First-principles data

## clean Cu(111), reaction [C6H5N]H* + HfCp(OMe)3 → [C6H5N]Hf(C5H5)(OMe)2* + MeOH (HfCp(OMe)3 = (cyclopentadienyl)trimethoxohafnium) at a full inhibitor layer of aniline (bound by aniline → C6H6N* + ½ H2; 5.4 per nm²), less one molecule per cell,, 1.48 nm² cell
rev-vdW-DF2//r2SCAN+rVV10 results
remark: not checked against measurements
E_TS relative to the separated reactants: 2.33 eV
activation energy from the adsorbed state: 2.83 eV
reaction energy before product desorption, relative to the separated reactants: 2.11 eV
energy of the separated products relative to the separated reactants: 2.72 eV

## clean W(110), reaction MoF6 → MoF5* + F* at a full inhibitor layer of aniline (bound by aniline → C6H6N* + ½ H2; 2.7 per nm²), 1.48 nm² cell
rev-vdW-DF2//r2SCAN+rVV10 results
remark: not checked against measurements; from a constrained structure, not a true saddle
E_TS relative to the separated reactants: -1.51 eV
activation energy from the adsorbed state: 0.32 eV
change in transition-state energy on inhibition, inhibited minus uninhibited, most favourable site on each surface: 1.10 eV

## clean Ru(0001), reaction [C4H9S]* + Ru(acac)2(CO)2 → [C4H9S]Ru(acac)2(CO)* + CO (Ru(acac)2(CO)2 = bis(acetylacetonato)dicarbonylruthenium) at a full inhibitor layer of butanethiol (bound by BuSH → C4H9S* + ½ H2; 5.7 per nm²), less one molecule per cell,, 1.57 nm² cell
optB88-vdW//r2SCAN+rVV10 results
remark: not checked against measurements; from a constrained structure, not a true saddle
E_TS relative to the separated reactants: 3.76 eV
activation energy from the adsorbed state: 4.83 eV

## amorphous HfO2 with 6.7 OH per 100 Å² of surface, reaction Hf(NEtMe)4 → HfC12H32N4(H)* (in which the surface's O-H bond parts, with what it took from the surface in brackets; Hf(NEtMe)4 = tetrakis(ethylmethylamido)hafnium) at a full inhibitor layer of bis(dimethylamino)dimethylsilane (bound by SiMe2(NMe2)2 + H* → SiC4H12N* + C2H7N; 1.7 per nm²), 1.19 nm² cell
rev-vdW-DF2//r2SCAN+rVV10 results
remark: not checked against measurements; one patch of a glass that a learned potential made
E_TS relative to the separated reactants: -0.22 eV
change in transition-state energy on inhibition, inhibited minus uninhibited, most favourable site on each surface: 1.01 eV

## bare TiN(100), reaction RuCpEt(CO)2 → Ru(C5H5)(CO)2* + Et* (RuCpEt(CO)2 = dicarbonyl(cyclopentadienyl)(ethyl)ruthenium) at a full inhibitor layer of aniline (bound by aniline → C6H6N* + ½ H2; 4.5 per nm²), 1.78 nm² cell
r2SCAN+rVV10 results
remark: not checked against measurements; from a constrained structure, not a true saddle; the inhibitors move aside, over an unknown barrier
E_TS relative to the separated reactants: 3.89 eV
activation energy from the adsorbed state: 4.38 eV
change in transition-state energy on inhibition, inhibited minus uninhibited, most favourable site on each surface: 4.22 eV

## methylated amorphous SiO2 with 2.8 × 10¹⁴ Si-CH3/cm² and 1.4 × 10¹⁴ OH/cm² (SiOCH model), reaction Ru(tmm)(CO)3 → Ru(tmm)(CO)2* + CO (Ru(tmm)(CO)3 = tricarbonyl(trimethylenemethane)ruthenium) at a full inhibitor layer of bis(dimethylamino)dimethylsilane (bound by SiMe2(NMe2)2 + H* → SiC4H12N* + C2H7N; 0.7 per nm²), 1.45 nm² cell
HSE06-D3(BJ)//r2SCAN+rVV10 results
remark: not checked against measurements; a spectator ligand has slipped on or left its metal; from a constrained structure, not a true saddle; one patch of a glass that a learned potential made; the constraint may raise the top; the slab may have a lower form; the true top may be higher
E_TS relative to the separated reactants: 1.86 eV
activation energy from the adsorbed state: 2.53 eV
change in transition-state energy on inhibition, inhibited minus uninhibited, most favourable site on each surface: 0.71 eV